Simulation summary

r2SCAN, from the optical spectrum predicts that NaMgPb [P4/nmm, no. 129] has a plasma frequency of the Drude term of 4.57 eV.

PBEsol, from the optical spectrum predicts that Li<sub>7</sub>MgCu<sub>4</sub>Ge<sub>4</sub> [P-43m, no. 215] (wavelength: 633, thickness: 10) has a plasma frequency of the Drude term of 6.09 eV.